Benchmark for PbZrO3 (Pbam)

Density: calculated: PBE0 8.03 g/cm³; HSE 8.03 g/cm³; BEEF-vdW 7.77 g/cm³; r²SCAN 8 g/cm³; r2SCANh 8.04 g/cm³ | lab: 8.3 g/cm³
Bulk modulus: calculated: r²SCAN 125 GPa | lab: 102 GPa; 154 GPa (orthorhombic (I), Birch-Murnaghan fit with K' fixed at 4, high-pressure X-ray diffraction)